Computed values

r2SCAN run on PtRuScY (F4̄3m) finished: perceptual lightness L* = 72, CIELAB a* = 9, CIELAB b* = 6, CIELAB chroma = 11